Simulation summary

r²SCAN shifted to the HSE06 gap run on KLi2AsO4 (I-42m) finished: refractive index at long wavelengths = 1.64, electronic permittivity = 2.68, refractive index at 589 nm = 1.65, birefringence at long wavelengths = 0.013, birefringence at 589 nm = 0.015, Abbe number = 59
r²SCAN+rVV10 shifted to the HSE06 gap run on Cs4Pr3DyS8 (R-3m) finished: refractive index at long wavelengths = 2.18, electronic permittivity = 4.76, refractive index at 589 nm = 2.29, birefringence at long wavelengths = 0.077, birefringence at 589 nm = 0.098, Abbe number = 13
r²SCAN+U shifted to the HSE06 gap run on MnCrO4 (C2/m) finished: refractive index at long wavelengths = 2.37, electronic permittivity = 5.60, refractive index at 589 nm = 2.68, birefringence at long wavelengths = 0.067, birefringence at 589 nm = 0.287, onset of direct absorption at 1 per μm = 2.40 eV
r²SCAN+rVV10 shifted to the HSE06 gap run on C8H5Cl2NO (P21/c) finished: refractive index at long wavelengths = 1.80, electronic permittivity = 3.23, refractive index at 589 nm = 1.85, birefringence at long wavelengths = 0.167, birefringence at 589 nm = 0.185, Abbe number = 21
r²SCAN+rVV10 shifted to the HSE06 gap run on C14H20O3 (P-1) finished: refractive index at long wavelengths = 1.63, electronic permittivity = 2.66, refractive index at 589 nm = 1.65, birefringence at long wavelengths = 0.063, birefringence at 589 nm = 0.070, Abbe number = 59
r²SCAN+U shifted to the HSE06 gap run on LiCoP3O9 (P212121) finished: refractive index at long wavelengths = 1.64, electronic permittivity = 2.68, refractive index at 589 nm = 1.65, birefringence at long wavelengths = 0.004, birefringence at 589 nm = 0.004, Abbe number = 76
r²SCAN+rVV10 shifted to the HSE06 gap run on C8H12Ag2N4O6S (C2/c) finished: refractive index at long wavelengths = 1.79, electronic permittivity = 3.19, refractive index at 589 nm = 1.84, birefringence at long wavelengths = 0.115, birefringence at 589 nm = 0.123, Abbe number = 16
r²SCAN shifted to the HSE06 gap run on TlTbW2O8 (C2/c) finished: refractive index at long wavelengths = 2.23, electronic permittivity = 4.97, refractive index at 589 nm = 2.30, birefringence at long wavelengths = 0.067, birefringence at 589 nm = 0.072, Abbe number = 24
r²SCAN shifted to the HSE06 gap run on BaVO3Cl (Pnma) finished: refractive index at long wavelengths = 1.99, electronic permittivity = 3.97, refractive index at 589 nm = 2.05, birefringence at long wavelengths = 0.115, birefringence at 589 nm = 0.139, Abbe number = 25
r²SCAN+U shifted to the HSE06 gap run on Rb2KUO4 (C2/m) finished: refractive index at long wavelengths = 1.80, electronic permittivity = 3.23, refractive index at 589 nm = 1.83, birefringence at long wavelengths = 0.126, birefringence at 589 nm = 0.134, Abbe number = 39
r²SCAN+rVV10 shifted to the HSE06 gap run on HgHfCl6 (R-3) finished: refractive index at long wavelengths = 2.04, electronic permittivity = 4.17, refractive index at 589 nm = 2.12, birefringence at long wavelengths = 0.015, birefringence at 589 nm = 0.024, Abbe number = 18
r²SCAN+rVV10 shifted to the HSE06 gap run on Sr2Mg2As3 (C2/m) finished: refractive index at long wavelengths = 2.86, electronic permittivity = 8.21, refractive index at 589 nm = 3.34, birefringence at long wavelengths = 0.210, birefringence at 589 nm = 0.530, onset of direct absorption at 1 per μm = 1.51 eV
r²SCAN shifted to the HSE06 gap run on AgCu2PS4 (I-42m) finished: refractive index at long wavelengths = 2.70, electronic permittivity = 7.28, refractive index at 589 nm = 2.94, birefringence at long wavelengths = 0.004, birefringence at 589 nm = 0.024, onset of direct absorption at 1 per μm = 2.60 eV
r²SCAN+U shifted to the HSE06 gap run on Li4NiFeO6 (C2) finished: refractive index at long wavelengths = 2.44, electronic permittivity = 5.94, refractive index at 589 nm = 2.64, birefringence at long wavelengths = 0.220, birefringence at 589 nm = 0.289, onset of direct absorption at 1 per μm = 2.75 eV
r²SCAN+U shifted to the HSE06 gap run on LiCeSn2Br8 (P2/m) finished: refractive index at long wavelengths = 1.99, electronic permittivity = 3.95, refractive index at 589 nm = 2.06, birefringence at long wavelengths = 0.010, birefringence at 589 nm = 0.014, Abbe number = 19
r²SCAN shifted to the HSE06 gap run on Sr2CeTa2N6 (I4/mmm) finished: refractive index at long wavelengths = 2.86, electronic permittivity = 8.17, refractive index at 589 nm = 3.59, birefringence at long wavelengths = 0.137, birefringence at 589 nm = 0.616, onset of direct absorption at 1 per μm = 1.87 eV
r²SCAN+rVV10 shifted to the HSE06 gap run on C18H13N3 (P-1) finished: refractive index at long wavelengths = 1.92, electronic permittivity = 3.69, refractive index at 589 nm = 2.04, birefringence at long wavelengths = 0.539, birefringence at 589 nm = 0.715, Abbe number = 6.5
r²SCAN shifted to the HSE06 gap run on YAgHfS4 (Imma) finished: refractive index at long wavelengths = 2.59, electronic permittivity = 6.69, refractive index at 589 nm = 2.88, birefringence at long wavelengths = 0.043, birefringence at 589 nm = 0.017, onset of direct absorption at 1 per μm = 1.97 eV
r²SCAN shifted to the HSE06 gap run on Sr2ScSbO6 (C2/m) finished: refractive index at long wavelengths = 1.90, electronic permittivity = 3.60, refractive index at 589 nm = 1.93, birefringence at long wavelengths = 0.013, birefringence at 589 nm = 0.014, Abbe number = 47
r²SCAN+rVV10 shifted to the HSE06 gap run on Ag2SeBr8 (P-1) finished: refractive index at long wavelengths = 2.69, electronic permittivity = 7.24, refractive index at 589 nm = 3.69, birefringence at long wavelengths = 0.722, birefringence at 589 nm = 2.221, onset of direct absorption at 1 per μm = 1.93 eV
r²SCAN shifted to the HSE06 gap run on BiCuO2 (Immm) finished: refractive index at long wavelengths = 2.45, electronic permittivity = 5.99, refractive index at 589 nm = 2.73, birefringence at long wavelengths = 0.226, birefringence at 589 nm = 0.490, onset of direct absorption at 1 per μm = 2.05 eV
r²SCAN+U shifted to the HSE06 gap run on Sr2CoScO5 (P21) finished: refractive index at long wavelengths = 2.00, electronic permittivity = 4.01, refractive index at 589 nm = 2.07, birefringence at long wavelengths = 0.032, birefringence at 589 nm = 0.040, Abbe number = 18
r²SCAN+rVV10 shifted to the HSE06 gap run on PrO(NO3) (Aem2) finished: refractive index at long wavelengths = 1.83, electronic permittivity = 3.36, refractive index at 589 nm = 1.86, birefringence at long wavelengths = 0.103, birefringence at 589 nm = 0.113, Abbe number = 38
r²SCAN+rVV10 shifted to the HSE06 gap run on Tl2Y2ZrSe6 (C2/m) finished: refractive index at long wavelengths = 2.73, electronic permittivity = 7.46, refractive index at 589 nm = 3.15, birefringence at long wavelengths = 0.068, birefringence at 589 nm = 0.257, onset of direct absorption at 1 per μm = 2.22 eV